Calculations on single V adatom on a free-standing pristine 1T-HfSe2 monolayer (adsorbed state, relaxed) with r²SCAN+rVV10 (remark: the spin state depends on the k-mesh) yield a local magnetic moment on the V atom from Hirshfeld partitioning of 2.34 μB and a total spin moment of the cell of 1 μB.

Calculations on one V atom on free-standing graphene with a single C vacancy whose 3 rim atoms are replaced by N (where it lands) with r²SCAN+rVV10 (remark: the spin state depends on the k-mesh) yield a local magnetic moment on the V atom from Hirshfeld partitioning of 2.65 μB and a total spin moment of the cell of 2.65 μB.

Calculations on lone vanadium atom on a free-standing one-layer 1T-PtSe2 membrane with one missing Se atom in the top face (at the transition state for crossing the sheet) with r²SCAN+rVV10 (remark: the spin state depends on the k-mesh) yield a local magnetic moment on the V atom from Hirshfeld partitioning of 2.36 μB and a total spin moment of the cell of 1 μB.